Computed values

| compound | case | functional | remark | result |
|---|---|---|---|---|
| amorphous In-Ga-Zn-O (In:Ga:Zn = 4:2:3) | In atom (bonded to 6 O; 3.75 Å from the defect) at interstitial H (charge -1; as a hydroxyl; nearest metals Ga at 2.4 Å, Zn at 2.6 Å, Zn at 2.8 Å, In at 2.9 Å and Ga at 3.0 Å) | HSE06 on r²SCAN geometries | such values missed their lab check, which had only other elements; a learned potential made the glass; metals trap two of the electrons, and in HSE06 such forms are almost never as stable as charge +1 | ¹¹⁵In C_Q 161 MHz |
| amorphous In-Ga-Zn-O (In:Ga:Zn = 1:1:4) | In atom (bonded to 5 O at 2.04 to 2.19 Å), defect-free, quenched sample 3 | HSE06 on r²SCAN geometries | such values missed their lab check, which had only other elements; a learned potential made the glass | ¹¹⁵In C_Q 270 MHz |
| amorphous ternary oxide containing indium and gallium in a mole ratio of 1 to 1 | In atom (bonded to 6 O at 2.08 to 2.33 Å), defect-free, quenched sample 4 | HSE06 on r²SCAN geometries | such values missed their lab check, which had only other elements; a learned potential made the glass | ¹¹⁵In C_Q -175 MHz |
| a-InGaZnO₄ | In atom (with a share of the trapped electrons; neighbours O at 2.09, 2.18, 2.28 and 2.44 Å; nearest metal Zn at 2.54 Å; 4.86 Å from the defect) at an O vacancy holding one H (charge -1; as H on metal; the missing O was bonded to 1 Ga and 3 Zn; nearest metals Zn at 1.8 Å, Zn at 1.9 Å, Zn at 2.0 Å, Ga at 3.0 Å and In at 3.3 Å) | LAK on r²SCAN geometries | such values missed their lab check, which had only other elements; a learned potential made the glass; it may ionize in a larger cell; metals trap two of the electrons, and in HSE06 such forms are almost never as stable as charge +1 | ¹¹⁵In C_Q -304 MHz; asymmetry parameter of the nuclear quadrupole interaction 0.78 |
| amorphous In-Ga-Zn oxide (In:Ga:Zn = 5:1:3) | In atom (bonded to 6 O; 2.73 Å from the defect) at an O vacancy holding two H (charge +2; as one H on metal and a hydroxyl; the missing O was bonded to 3 In and 1 Zn; nearest metals In at 2.0 Å, In at 2.5 Å, In at 2.6 Å, Zn at 2.6 Å and In at 3.6 Å) | LAK on r²SCAN geometries | such values missed their lab check, which had only other elements; a learned potential made the glass | ¹¹⁵In C_Q -174 MHz |
| amorphous In-Ga-Zn-O (In:Ga:Zn = 10:1:1) | In atom (bonded to 5 O at 2.10 to 2.19 Å), defect-free, quenched sample 1 | LAK on r²SCAN geometries | such values missed their lab check, which had only other elements; a learned potential made the glass | ¹¹⁵In C_Q 192 MHz |
| a-In₂O₃ | In atom (bonded to 5 O; to 7 O without the defect; 2.38 Å from the defect) at interstitial H (charge -1; as a hydroxyl; nearest metals In at 2.4 Å, In at 2.5 Å, In at 2.6 Å, In at 2.8 Å and In at 3.1 Å) | LAK on r²SCAN geometries | such values missed their lab check, which had only other elements; a learned potential made the glass; the structure isn't a minimum in HSE06; metals trap two of the electrons, and in HSE06 such forms are almost never as stable as charge +1; includes a lasting rearrangement of the glass | ¹¹⁵In C_Q -190 MHz |
| amorphous In-Ga-Zn-O (In:Ga:Zn = 3:1:1) | In atom (bonded to 5 O; 3.50 Å from the defect) at an O vacancy holding two H (charge 0; as two H on metals; the missing O was bonded to 1 In and 3 Zn; nearest metals Zn at 1.9 Å, Zn at 2.1 Å, In at 2.1 Å, Zn at 2.8 Å and Zn at 3.3 Å) | HSE06 on r²SCAN geometries | such values missed their lab check, which had only other elements; a learned potential made the glass; the sign means little, as η is near 1 | ¹¹⁵In C_Q 292 MHz |
| amorphous In-Ga-Zn-O (In:Ga:Zn = 5:1:6) | In atom (bonded to 6 O at 2.06 to 2.28 Å), defect-free, quenched sample 1 | LAK on r²SCAN geometries | such values missed their lab check, which had only other elements; a learned potential made the glass | ¹¹⁵In C_Q 176 MHz |
| amorphous ternary oxide containing indium and zinc in a mole ratio of 1 to 1 | In atom (bonded to 6 O; 2.60 Å from the defect) at interstitial H (charge -1; as a hydroxyl; nearest metals In at 2.6 Å, In at 2.6 Å, Zn at 2.7 Å, In at 2.7 Å and Zn at 2.7 Å) | r2SCAN meta-GGA | such values missed their lab check, which had only other elements; a learned potential made the glass; the structure isn't a minimum in HSE06; it may ionize in a larger cell; metals trap two of the electrons, and in HSE06 such forms are almost never as stable as charge +1; includes a lasting rearrangement of the glass | ¹¹⁵In C_Q 104 MHz; asymmetry parameter of the nuclear quadrupole interaction 0.87 |
| amorphous In-Ga-Zn-O (In:Ga:Zn = 2:2:1) | In atom (bonded to 6 O at 2.05 to 2.31 Å), defect-free, quenched sample 2 | r²SCAN with semicore states | such values missed their lab check, which had only other elements; a learned potential made the glass | ¹¹⁵In C_Q 204 MHz |
| amorphous In-Ga-Zn-O (In:Ga:Zn = 3:1:2) | In atom (bonded to 5 O; 2.83 Å from the defect) at interstitial H (charge -1; as a hydroxyl; nearest metals In at 2.7 Å, In at 2.8 Å, In at 2.8 Å, Ga at 2.9 Å and Zn at 3.3 Å) | r2SCAN meta-GGA | such values missed their lab check, which had only other elements; a learned potential made the glass; it may ionize in a larger cell; metals trap two of the electrons, and in HSE06 such forms are almost never as stable as charge +1 | ¹¹⁵In C_Q -274 MHz; asymmetry parameter of the nuclear quadrupole interaction 0.45 |